DFT results

GGA-PBEsol run on Mn4FePtNi4 (space group P4mm) finished: elastic constant C13 = 157.2 GPa, elastic constant C33 = 173.0 GPa, elastic constant C44 = 120.8 GPa, largest spin moment on one atom = 3.440 μB, Poisson's ratio (Hill average) = 0.360
GGA-PBEsol run on Sr4MgS5 (space group I4/mmm) finished: bulk modulus = 55 GPa